Q: What does DFT-r2SCAN give for Eu2IrGa3 (P6_3/mmc)?
A: The ΔE_f is -0.69 eV atom⁻¹.

Task: estimate the DFT-r2SCAN result for Ta4FeB (P4/mcc).
Answer: tantalum 5d occupation number per atom 4.0, centre of gravity of the occupied Ta 5d states with respect to the Fermi energy -2.31 eV, iron 3d occupation number per atom 6.7, centre of gravity of the occupied Fe 3d states with respect to the Fermi energy -2.47 eV, boron 2p occupation number per atom 2.6 and centre of gravity of the occupied B 2p states with respect to the Fermi energy -3.38 eV

Task: estimate the r2SCAN+U result for Li2GaMoF8 (Cmmm).
Answer: Mo local moment 1.69 Bohr magnetons

Task: estimate the DFT-r2SCAN result for Al5C3N (P63/mmc).
Answer: V_zz(N) -1.38 ×10²¹ V/m², EFG asymmetry parameter η at the N site 0.00, absolute value of the nuclear quadrupole coupling constant of nitrogen 0.683 MHz and highest pure quadrupole resonance frequency of nitrogen 0.512 MHz